When the (100) surface plane of tetragonal Pb$_{3}$Sn$_{2}$SSe$_{4}$ (I4/mmm, tetragonal) (film 8.5 angstroms in thickness) is calculated with HSEsol (remark: doubtful: it includes the strain energy of another functional's geometry), the surface energy γ is 0.27 J m-2.